DFT results

InGaZnO4 (R3m) with Ge on 11.1% of the In sites (1.4×10²¹ cm⁻³), crystal with Ga and Zn in separate layers, periodic array of neutral dopants, at the undoped r2SCAN lattice, no spin-orbit coupling
functional: HSE06 on r2SCAN geometries
remark: not checked against measurements
no. of mobile electrons per dopant atom: 1
calculated host bandgap before doping: 2.995 eV

α-cristobalite SiO2(101) with 4.9 single silanols per nm², etch step (*O)3Si(CH3) + HCl(g) → (*O)3SiCl + CH4(g) (HCl replacing CH3), 1.63 nm² cell
functional: HSE06-D3(BJ)//r2SCAN+rVV10
remark: not checked against measurements
pre-reaction adsorption energy (negative = favorable): -0.40 eV
reaction energy from separated reactants to separated products: -0.85 eV
reaction energy from separated reactants to separated products at the most favorable site found: -0.94 eV
reaction energy before product desorption (relative to isolated reactants): -1.00 eV
desorption energy of the gas-phase product: 0.15 eV

Cu in Fm-3m, #225, P-P pair (P on Cu's site), 108-atom host supercell
functional: r2SCAN
remark: the two sharing one site, which wasn't tried, may be lower
P–P separation in the most stable configuration found: 3.71 Å

amorphous HfO2 and amorphous SiO2 between TiN(001) electrodes with 1.7 more O per nm², O atom (bonded to 4 Hf at 2.09 to 2.58 Å; 2.4 Å from the defect's centre; 4.0 Å into the amorphous HfO2 from the electrode's outer plane) at an O vacancy (4.5 Å into the amorphous HfO2 from the electrode's outer plane) in a stack
functional: r2SCAN ΔSCF
remark: atoms' shifts narrowly missed their lab check; one small model of the interface; a lower structure may be missing
O 1s BE shift vs. the same atom without the defect: -0.07 eV

Si2Cl6(ads) → SiCl2SiCl3(ads) + Cl(ads) on Ni-terminated δ-Ni2Si(100) (axes b < a < c)
functional: rev-vdW-DF2
remark: this method missed its lab check; the saddle is mainly another motion than the bond's breaking
activation energy from the adsorbed reactant: 0.27 eV
Ea,app (from the gas-phase reactant): -0.83 eV

Wulff-shaped particle of tetragonal (P42/nmc) Hf0.5Zr0.5O2, with water at a chemical potential of -1.5 eV from a free molecule's energy at 0 K, from bulk and surface energies alone
functional: r2SCAN+rVV10
remark: this method missed its lab check; rough under about 2 nm
equivalent sphere diameter below which it is more stable than the monoclinic (P21/c) phase (at that phase's density): 0.67 nm

AlMe2Cl adsorbed on amorphous Si2N2O with 1.7 NH2, 3.4 OH and 3.4 NH per nm², molecular adsorbate, areal density 0.85 nm⁻²
functional: RPBE-D3//r2SCAN+rVV10
remark: not checked against measurements; one small patch, and a learned potential made the glass; the surface is metastable, as it has a lower form
adsorption energy referenced to half a gas-phase [AlMe2Cl]2 molecule: -0.78 eV

the aqueous cleavage of the Si-O bond of SiF3-OPO(OH)2 (a cluster model of phosphosilicate glass) by water (helped by H3PO4), 3 further explicit waters, etchant at 1 mol/L, associative path
functional: ωB97M-V/C-PCM//B3LYP-D4
remark: this method missed its lab check; the change with temperature is unreliable
log10 of the Eyring rate constant per bond (s⁻¹) at 80 °C and 1 M etchant: 8.4
log10 of the Eyring rate constant per bond (s⁻¹) at 160 °C and 1 M etchant: 7.0

Ag in Fm-3m, #225, free-standing 0.55 nm diameter [110] nanowire, 4 atoms in one repeat length
functional: PBEsol on rescaled r2SCAN geometries
remark: this method missed its lab check on elements' work functions
workfunction ϕ: 4.46 eV

the gas-phase reaction Ta(NMe2)5 + HF → TaF(NMe2)4 + HNMe2
functional: transition-state theory on ωB97M(2)//PBE0-D3(BJ)
remark: not checked against measurements; the reactants first form a complex; the barrier from the reactants' complex may be much higher
log10(k_obs/s⁻¹) under pseudo-first-order conditions, 100 Pa co-reactant, 200 °C: 6.7
log10(k_obs/s⁻¹) under pseudo-first-order conditions, 100 Pa co-reactant, 300 °C: 6.0
log10(k_obs/s⁻¹) under pseudo-first-order conditions, 100 Pa co-reactant, 400 °C: 5.5

clean NiSi(010) surface (indexed in Pnma with b as the shortest axis), surface Si atom (bonded to 4 Ni and Si, and to Ta of the adsorbate; level with the adsorbate-free surface's top heavy atom) beside reacted TaCl5 (split into Cl3Ta (on Ni and Si) and 2 × Cl (on Si)), surface coverage 0.89 nm⁻²
functional: r2SCAN on r2SCAN+rVV10 geometries
remark: the thin slab distorts; the surface is metastable, as it has a lower form; other products may be lower
ground-state q_Bader(Si): 0.21 e
Si Bader charge (core-hole state, incl. hole charge): -0.53 e

disordered RuO2/Ru(0001) with 3.8 OH nm⁻², a stand-in for ruthenium's native oxide, HfCl4 adsorbed on a full inhibitor layer of acetylacetone (enol) (bound by Hacac + OH* → C5H7O2* + H2O; 2.5 per nm²), 1.57 nm² supercell
functional: r2SCAN+rVV10
remark: not checked against measurements; one patch of a glass that a learned potential made
molecular E_ads, negative for exothermic adsorption: -1.91 eV